Simulation summary

Formula & Symmetry & System & Theory & Remark & ΔE_H* (HSE06+D4) [eV] \\
\hline
InScS$_3$ & I4$_1$/amd & (001) face, slab: large & the study of adsorption in HSE06+D4 (starting from r2SCAN's structures) & at this coverage & 0.94 \\
Ir2ZrSi & Pnma & (110) surface & the study of adsorption in HSE06+D4 (starting from r2SCAN's structures) & - & -1.054 \\
Zn$_2$SeS & P-4m2 & (112) face & the study of adsorption in HSE06+D4 (starting from r2SCAN's structures) & - & 1.72 \\
TiHf$_2$N$_2$ & R-3m & (01-15) face & the study of adsorption in HSE06+D4 (starting from r2SCAN's structures) & - & -1.65 \\